## Au₂In₂S₃Te in C2, no. 5
PBEsol results
remark: doubtful
mean distance to the nearest neighbour: 2.434 Å

## CsCl-type IrAl, +3% uniaxial strain along [110], other dimensions held
r2SCAN results
mean distance to the nearest neighbour: 2.593 Å
shortest distance from Ir to its first shell of neighbours: 2.593 Å
longest distance from Ir to its first shell of neighbours: 2.645 Å